Relaxed structures from a DFT study of interstitial Cu at the perfect screw dislocation in ZnSe (F-43m)

They can include metastable forms and reference structures, such as a clean host or a free molecule. Learned potentials proposed many of the starting structures, and made any amorphous part.

The host after the guest has left (288 Se and 288 Zn atoms), relaxed in r2SCAN:
576
Lattice="21.2817 -19.6264 2.0022 20.5827 19.6264 -2.0039 0 0 16.0278" pbc="T T T"
Zn 30.058 10.235 -0.948
Se 13.791 9.334 -0.825
Zn 13.806 6.881 -0.704
Se 27.721 9.473 -0.743
Zn 16.109 10.149 -0.66
Se 16.108 12.596 -0.664
Se 25.409 6.189 -0.55
Se 20.759 9.389 -0.57
Zn 23.064 10.237 -0.593
Zn 25.374 13.526 -0.624
Se 18.459 6.086 -0.532
Zn 20.76 6.937 -0.497
Se 23.065 12.69 -0.546
Zn 18.41 13.444 -0.547
Zn 25.405 3.747 -0.382
Se 18.393 15.892 -0.41
Zn 20.685 16.742 -0.367
Se 23.127 2.874 -0.291
Zn 18.48 3.634 -0.349
Se 20.605 19.19 -0.095
Se 20.947 -0.438 0.047
Zn 16.345 0.342 0.05
Zn 23.217 0.434 0.033
Se 27.815 -0.378 0.119
Se 14.083 -0.515 0.153
Zn 21.034 -2.885 0.319
Se 5.659 2.921 0.311
Se 25.708 -3.645 0.415
Zn 14.108 -2.934 0.537
Zn 28.037 -2.856 0.517
Zn 35.896 3.57 0.469
Zn 7.928 3.799 0.584
Se 33.598 2.704 0.69
Se 7.962 6.226 0.711
Se 30.401 -6.941 0.791
Zn 11.805 -6.171 0.913
Se 11.802 -3.733 0.937
Zn 31.245 6.936 0.922
Se 10.296 9.392 0.946
Zn 32.737 -6.17 1.046
Se 32.745 -3.739 1.015
Se 31.227 9.392 1.019
Zn 10.31 6.938 1.051
Se 9.468 -6.936 1.166
Se 28.891 6.234 1.243
Zn 12.628 10.17 1.151
Se 12.676 2.723 1.309
Zn 28.843 3.811 1.347
Se 14.968 6.045 1.333
Zn 26.551 10.279 1.281
Zn 14.943 13.417 1.33
Zn 7.103 -2.852 1.431
Zn 35.076 -2.918 1.371
Se 17.278 9.339 1.359
Se 24.24 9.441 1.403
Zn 19.583 10.187 1.43
Se 26.556 12.73 1.355
Se 4.776 -3.643 1.54
Zn 14.979 3.579 1.517
Se 21.938 6.137 1.517
Zn 17.278 6.885 1.451
Zn 24.236 6.991 1.456
Se 19.583 12.639 1.455
Zn 21.886 13.485 1.47
Se 26.577 2.924 1.633
Se 21.866 15.938 1.616
Se 19.669 2.826 1.687
Zn 21.956 3.689 1.694
Se 6.891 -0.376 1.819
Se 34.98 -0.58 1.855
Zn 37.203 0.285 1.895
Zn 2.294 0.433 1.912
Zn 19.787 0.386 2.027
Se 17.514 -0.478 2.077
Se 24.374 -0.402 2.069
Zn 12.789 0.285 2.06
Zn 26.619 0.502 2.056
Zn 8.994 0.634 2.249
Se 20.01 -16.801 2.285
Zn 22.298 -15.94 2.267
Se 22.212 -3.692 2.343
Zn 4.481 3.743 2.327
Se 22.283 -13.49 2.446
Zn 17.568 -2.923 2.359
Zn 24.514 -2.853 2.384
Se 37.096 2.745 2.412
Zn 17.623 -12.745 2.517
Zn 24.583 -12.638 2.504
Zn 19.93 -9.443 2.533
Se 19.93 -6.989 2.507
Zn 22.234 -6.146 2.491
Se 15.276 -3.767 2.532
Se 15.314 -13.586 2.64
Se 17.623 -10.288 2.607
Se 24.59 -10.187 2.558
Se 26.909 -6.896 2.605
Zn 15.285 -6.21 2.636
Se 29.253 -3.623 2.577
Se 9.14 3.007 2.611
Zn 26.902 -9.35 2.68
Zn 12.976 -9.458 2.816
Zn 29.24 -6.089 2.753
Se 31.764 -0.423 2.817
Zn 32.438 3.602 2.759
Se 12.969 -7.01 2.886
Se 32.403 6.072 2.879
Zn 10.651 -2.852 2.968
Zn 31.603 -2.839 2.979
Se 33.906 -7.011 3.078
Se 11.477 6.086 3.102
Zn 30.058 10.238 3.056
Zn 8.302 -6.092 3.206
Se 10.781 -0.452 3.222
Zn 11.523 3.627 3.217
Se 13.792 9.337 3.183
Se 30.043 3 3.321
Zn 13.806 6.882 3.303
Zn 27.713 7.029 3.269
Se 27.723 9.471 3.264
Zn 16.11 10.151 3.347
Se 16.11 12.598 3.343
Se 36.216 -3.774 3.421
Se 8.308 -3.629 3.375
Se 20.76 9.39 3.437
Zn 23.065 10.237 3.414
Zn 25.375 13.526 3.382
Se 18.459 6.086 3.475
Se 25.412 6.187 3.458
Zn 20.761 6.938 3.51
Se 23.065 12.69 3.46
Zn 18.412 13.443 3.461
Zn 38.498 -2.924 3.609
Zn 3.584 -2.847 3.576
Zn 29.844 0.62 3.573
Se 16.188 2.776 3.574
Zn 25.409 3.746 3.629
Se 18.397 15.893 3.597
Zn 20.689 16.745 3.641
Se 23.132 2.873 3.719
Zn 18.48 3.635 3.659
Se 38.439 -0.476 3.88
Se 3.463 -0.396 3.882
Zn 40.711 0.383 3.934
Zn 5.717 0.5 3.872
Se 20.604 19.192 3.908
Zn 23.224 0.433 4.048
Se 20.952 -0.437 4.058
Se 27.78 -0.389 4.112
Zn 16.345 0.342 4.058
Se 23.482 -16.752 4.246
Se 14.084 -0.515 4.16
Zn 18.801 -16.006 4.32
Zn 21.036 -2.885 4.327
Se 5.659 2.922 4.317
Se 18.741 -3.735 4.373
Se 25.707 -3.649 4.421
Se 18.799 -13.548 4.499
Se 25.761 -13.44 4.507
Zn 21.101 -12.695 4.459
Se 21.105 -10.241 4.532
Se 23.414 -6.94 4.507
Zn 18.758 -6.185 4.509
Zn 14.108 -2.934 4.544
Zn 28.035 -2.862 4.515
Zn 35.902 3.552 4.465
Zn 16.454 -9.476 4.625
Zn 23.411 -9.395 4.554
Se 16.454 -7.025 4.629
Zn 25.724 -6.108 4.584
Zn 33.17 0.35 4.609
Zn 7.928 3.8 4.59
Zn 14.148 -12.752 4.675
Zn 28.064 -12.601 4.696
Se 28.074 -10.157 4.704
Se 7.963 6.227 4.718
Se 14.138 -10.295 4.792
Se 30.405 -6.933 4.798
Se 33.536 2.802 4.764
Zn 30.409 -9.39 4.914
Zn 11.805 -6.17 4.918
Se 11.802 -3.733 4.943
Zn 31.244 6.943 4.922
Zn 32.745 -6.176 5.05
Se 32.752 -3.732 5.01
Se 10.297 9.395 4.952
Se 31.227 9.398 5.024
Zn 10.311 6.939 5.058
Se 9.468 -6.935 5.171
Zn 12.628 10.172 5.158
Se 12.676 2.724 5.316
Se 14.968 6.046 5.34
Se 28.895 6.229 5.25
Zn 26.552 10.278 5.288
Zn 14.944 13.418 5.333
Zn 7.104 -2.853 5.437
Zn 35.06 -2.93 5.411
Zn 28.855 3.804 5.355
Se 17.279 9.339 5.364
Se 24.242 9.441 5.41
Zn 19.584 10.186 5.436
Se 26.557 12.73 5.362
Se 4.776 -3.643 5.546
Zn 14.979 3.58 5.524
Se 21.939 6.138 5.524
Zn 17.278 6.885 5.457
Zn 24.237 6.991 5.463
Se 19.585 12.639 5.462
Zn 21.888 13.485 5.476
Se 26.59 2.923 5.645
Se 21.868 15.939 5.623
Se 19.67 2.827 5.694
Zn 21.957 3.69 5.702
Se 6.89 -0.376 5.825
Se 35.044 -0.518 5.883
Zn 2.295 0.435 5.917
Zn 37.302 0.364 5.905
Zn 19.788 0.387 6.035
Se 17.515 -0.477 6.084
Se 24.393 -0.397 6.084
Zn 12.788 0.286 6.067
Zn 26.644 0.504 6.081
Se 20.014 -16.8 6.285
Zn 22.302 -15.938 6.27
Zn 8.994 0.634 6.255
Zn 4.482 3.744 6.333
Se 22.217 -3.689 6.35
Zn 17.569 -2.922 6.366
Zn 24.52 -2.849 6.392
Se 37.118 2.784 6.418
Se 22.285 -13.488 6.451
Zn 17.615 -12.748 6.521
Zn 24.585 -12.636 6.51
Zn 19.929 -9.444 6.539
Se 19.931 -6.989 6.514
Zn 22.236 -6.144 6.498
Se 15.277 -3.765 6.539
Se 15.304 -13.596 6.647
Se 17.622 -10.29 6.613
Se 24.592 -10.185 6.564
Se 26.912 -6.893 6.611
Zn 15.286 -6.208 6.642
Se 29.254 -3.618 6.584
Se 9.139 3.008 6.618
Zn 26.904 -9.348 6.687
Zn 12.976 -9.454 6.821
Zn 29.243 -6.089 6.763
Se 31.787 -0.436 6.816
Zn 32.445 3.704 6.827
Se 12.97 -7.006 6.892
Se 32.402 6.143 6.908
Zn 10.652 -2.852 6.975
Zn 31.61 -2.88 6.978
Se 33.906 -7.005 7.087
Se 11.477 6.087 7.108
Zn 30.058 10.239 7.064
Zn 8.303 -6.091 7.213
Se 10.781 -0.452 7.229
Zn 11.522 3.627 7.223
Se 13.792 9.338 7.189
Zn 13.806 6.883 7.31
Zn 27.717 7.026 7.277
Se 27.724 9.469 7.271
Se 16.109 12.6 7.346
Se 36.216 -3.766 7.435
Se 8.308 -3.629 7.382
Se 30.064 3.045 7.352
Se 20.76 9.389 7.443
Zn 16.11 10.151 7.351
Zn 23.066 10.237 7.42
Zn 25.376 13.526 7.389
Se 18.46 6.086 7.481
Se 25.413 6.188 7.465
Zn 20.761 6.938 7.516
Se 23.067 12.69 7.467
Zn 18.412 13.444 7.466
Zn 38.507 -2.92 7.611
Zn 3.586 -2.847 7.582
Zn 29.92 0.683 7.645
Se 16.188 2.776 7.581
Zn 25.414 3.747 7.638
Se 18.396 15.893 7.602
Zn 20.69 16.745 7.647
Se 23.135 2.875 7.726
Zn 18.48 3.635 7.665
Se 38.449 -0.473 7.897
Se 3.463 -0.395 7.887
Zn 40.723 0.387 7.943
Zn 5.718 0.5 7.878
Se 20.608 19.193 7.918
Zn 33.821 0.292 8.005
Se 20.956 -0.435 8.064
Se 27.848 -0.371 8.123
Zn 16.345 0.343 8.064
Zn 23.229 0.435 8.056
Se 14.084 -0.514 8.167
Se 23.482 -16.751 8.252
Zn 18.832 -15.987 8.321
Zn 21.038 -2.883 8.333
Se 5.658 2.921 8.324
Se 18.744 -3.732 8.379
Se 25.718 -3.639 8.428
Se 18.806 -13.535 8.503
Se 25.761 -13.439 8.514
Zn 21.109 -12.687 8.464
Se 21.109 -10.234 8.538
Se 23.419 -6.934 8.513
Zn 18.762 -6.181 8.515
Zn 28.049 -2.855 8.535
Zn 35.912 3.591 8.481
Zn 16.461 -9.468 8.631
Zn 23.416 -9.389 8.56
Se 16.457 -7.019 8.635
Zn 25.73 -6.1 8.591
Zn 14.108 -2.933 8.551
Zn 7.928 3.799 8.597
Zn 14.161 -12.733 8.684
Zn 28.065 -12.601 8.703
Se 28.074 -10.157 8.711
Se 33.609 2.735 8.7
Se 7.962 6.226 8.724
Se 14.144 -10.279 8.798
Se 30.404 -6.934 8.806
Zn 30.409 -9.391 8.921
Zn 11.805 -6.169 8.926
Se 11.802 -3.732 8.95
Se 32.74 -3.725 9.03
Zn 31.236 6.967 8.955
Se 10.296 9.393 8.959
Se 31.225 9.414 9.041
Zn 32.741 -6.167 9.06
Zn 10.31 6.938 9.065
Se 9.469 -6.933 9.178
Zn 12.627 10.171 9.164
Se 12.675 2.724 9.322
Se 14.968 6.046 9.346
Se 28.891 6.236 9.266
Zn 26.552 10.279 9.295
Zn 14.942 13.408 9.342
Zn 7.105 -2.853 9.444
Zn 35.056 -2.941 9.434
Zn 28.851 3.811 9.392
Se 17.279 9.337 9.368
Se 24.241 9.441 9.417
Zn 19.584 10.186 9.442
Se 26.557 12.73 9.369
Zn 14.978 3.58 9.53
Se 21.938 6.138 9.53
Zn 17.278 6.883 9.463
Zn 24.237 6.992 9.47
Se 19.585 12.638 9.467
Zn 21.888 13.485 9.482
Se 4.777 -3.643 9.552
Se 21.869 15.938 9.629
Se 19.67 2.828 9.7
Se 26.589 2.922 9.654
Zn 21.957 3.69 9.708
Se 6.89 -0.377 9.832
Se 35.048 -0.531 9.904
Zn 37.303 0.343 9.937
Zn 2.299 0.435 9.924
Zn 19.789 0.387 10.041
Se 17.516 -0.476 10.09
Se 24.405 -0.395 10.086
Zn 12.787 0.286 10.074
Zn 26.661 0.5 10.083
Se 20.019 -16.797 10.292
Zn 22.307 -15.936 10.278
Zn 8.994 0.634 10.262
Zn 4.482 3.744 10.341
Se 22.22 -3.687 10.356
Zn 17.57 -2.921 10.373
Zn 24.522 -2.847 10.398
Se 37.125 2.776 10.421
Se 22.287 -13.487 10.457
Zn 17.631 -12.736 10.53
Zn 24.587 -12.636 10.516
Zn 19.935 -9.438 10.547
Se 19.934 -6.984 10.52
Zn 22.239 -6.141 10.505
Se 15.278 -3.764 10.546
Se 17.628 -10.28 10.621
Se 24.591 -10.185 10.571
Se 26.908 -6.897 10.619
Zn 15.288 -6.206 10.649
Se 29.246 -3.629 10.598
Se 9.139 3.007 10.625
Se 15.32 -13.572 10.654
Zn 26.903 -9.35 10.694
Zn 12.979 -9.45 10.831
Zn 29.238 -6.094 10.772
Se 31.725 -0.452 10.771
Zn 32.46 3.632 10.797
Se 12.971 -7.003 10.9
Se 32.409 6.092 10.897
Zn 10.652 -2.852 10.982
Zn 31.591 -2.854 11.014
Se 33.903 -7.007 11.093
Se 11.476 6.085 11.115
Zn 30.055 10.245 11.08
Zn 8.303 -6.091 11.22
Se 10.78 -0.452 11.236
Zn 11.522 3.626 11.23
Se 13.79 9.335 11.195
Zn 13.805 6.881 11.316
Zn 27.71 7.033 11.288
Se 27.721 9.474 11.28
Se 36.219 -3.779 11.443
Se 8.308 -3.629 11.389
Se 30.07 3.011 11.361
Zn 16.11 10.143 11.358
Zn 23.064 10.237 11.427
Se 16.113 12.589 11.35
Zn 25.375 13.526 11.396
Se 18.458 6.087 11.488
Se 25.41 6.187 11.473
Zn 20.76 6.938 11.523
Se 20.759 9.39 11.45
Se 23.065 12.69 11.474
Zn 18.413 13.439 11.473
Zn 38.507 -2.925 11.621
Zn 3.587 -2.847 11.589
Se 16.187 2.776 11.587
Zn 25.411 3.745 11.645
Se 18.401 15.887 11.607
Zn 29.921 0.637 11.705
Se 23.132 2.874 11.731
Zn 18.479 3.636 11.671
Zn 20.691 16.743 11.653
Se 38.462 -0.481 11.914
Se 3.464 -0.395 11.895
Zn 5.718 0.5 11.886
Se 20.612 19.19 11.929
Zn 33.714 0.286 11.971
Zn 40.731 0.387 11.956
Se 20.957 -0.435 12.069
Se 27.822 -0.379 12.141
Zn 16.344 0.343 12.07
Zn 23.232 0.433 12.056
Se 14.083 -0.514 12.174
Se 23.483 -16.751 12.261
Zn 18.834 -15.989 12.331
Zn 21.038 -2.883 12.339
Se 5.657 2.921 12.332
Se 18.744 -3.732 12.386
Se 25.71 -3.644 12.436
Se 18.809 -13.536 12.512
Se 25.761 -13.44 12.521
Zn 21.111 -12.687 12.473
Se 21.109 -10.235 12.546
Se 23.416 -6.936 12.521
Zn 18.761 -6.182 12.523
Zn 28.038 -2.857 12.542
Zn 35.913 3.576 12.484
Zn 16.459 -9.471 12.64
Zn 23.415 -9.39 12.568
Se 16.456 -7.021 12.642
Zn 25.727 -6.103 12.599
Zn 14.108 -2.933 12.558
Zn 7.927 3.798 12.604
Zn 14.156 -12.74 12.693
Zn 28.064 -12.603 12.71
Se 28.073 -10.159 12.718
Se 33.606 2.725 12.704
Se 7.961 6.225 12.732
Se 14.141 -10.286 12.806
Se 30.402 -6.938 12.814
Zn 30.408 -9.393 12.929
Zn 11.806 -6.168 12.934
Zn 31.244 6.94 12.946
Se 11.802 -3.731 12.958
Se 32.738 -3.735 13.04
Se 10.294 9.39 12.966
Se 31.227 9.395 13.042
Zn 32.74 -6.172 13.069
Zn 10.309 6.936 13.072
Se 9.468 -6.929 13.189
Zn 12.626 10.167 13.172
Se 12.675 2.723 13.33
Se 28.893 6.232 13.268
Zn 26.549 10.281 13.303
Zn 14.943 13.395 13.343
Zn 35.052 -2.941 13.437
Zn 28.856 3.807 13.383
Se 14.968 6.045 13.353
Se 17.277 9.337 13.379
Se 24.239 9.442 13.424
Se 26.555 12.732 13.377
Zn 7.104 -2.853 13.451
Zn 14.978 3.579 13.537
Se 21.936 6.138 13.537
Zn 17.278 6.884 13.472
Zn 24.234 6.992 13.476
Zn 19.583 10.185 13.45
Se 19.583 12.638 13.476
Zn 21.886 13.485 13.49
Se 4.776 -3.643 13.56
Se 21.867 15.937 13.638
Se 19.667 2.827 13.706
Se 26.588 2.923 13.659
Zn 21.953 3.69 13.713
Se 35.019 -0.53 13.847
Se 6.89 -0.377 13.84
Zn 37.277 0.331 13.938
Zn 2.3 0.434 13.933
Zn 19.786 0.386 14.044
Se 17.514 -0.478 14.096
Se 24.391 -0.398 14.095
Zn 12.788 0.285 14.081
Zn 26.644 0.501 14.092
Se 20.019 -16.798 14.303
Zn 22.307 -15.937 14.287
Zn 8.994 0.634 14.27
Zn 4.48 3.743 14.349
Se 22.216 -3.689 14.364
Zn 17.569 -2.922 14.379
Zn 24.517 -2.849 14.406
Se 37.113 2.768 14.433
Se 22.287 -13.488 14.466
Zn 17.627 -12.74 14.538
Zn 24.586 -12.637 14.524
Se 19.932 -6.987 14.528
Zn 22.237 -6.143 14.512
Se 17.625 -10.284 14.628
Se 24.59 -10.187 14.579
Zn 19.932 -9.441 14.554
Se 26.906 -6.899 14.626
Se 15.277 -3.766 14.553
Se 29.241 -3.632 14.602
Se 9.139 3.007 14.632
Se 15.318 -13.582 14.66
Zn 26.901 -9.352 14.701
Zn 15.286 -6.208 14.657
Zn 12.976 -9.454 14.838
Zn 29.236 -6.095 14.778
Se 31.731 -0.459 14.816
Zn 32.462 3.621 14.809
Se 12.969 -7.007 14.907
Se 32.409 6.083 14.902
Zn 10.652 -2.852 14.99
Zn 31.589 -2.862 15.021
Se 33.901 -7.013 15.101
Se 11.476 6.085 15.123
Zn 8.301 -6.09 15.23
Se 10.781 -0.452 15.244
Zn 11.522 3.626 15.238
Zn 27.711 7.031 15.289
Se 36.228 -3.798 15.428
Se 8.307 -3.628 15.397
Se 30.064 3.013 15.36
Zn 38.506 -2.924 15.621
Zn 3.585 -2.847 15.597
Se 16.187 2.775 15.595
Zn 29.91 0.642 15.691
Se 38.451 -0.485 15.912
Se 3.464 -0.396 15.904
Zn 5.718 0.499 15.894
Zn 33.759 0.227 15.993
Zn 40.717 0.384 15.959
Se 23.481 -16.752 16.27
Zn 18.822 -15.996 16.34
Se 18.74 -3.735 16.393
Se 18.805 -13.541 16.52
Se 25.76 -13.441 16.529
Zn 21.107 -12.691 16.48
Se 23.414 -6.938 16.528
Zn 18.758 -6.185 16.53
Se 21.107 -10.237 16.553
Zn 16.456 -9.474 16.647
Zn 23.413 -9.392 16.575
Se 16.454 -7.024 16.649
Zn 25.726 -6.104 16.606
Zn 14.155 -12.747 16.698
Zn 28.063 -12.604 16.717
Se 28.072 -10.16 16.725
Se 14.14 -10.291 16.812
Zn 30.407 -9.395 16.936
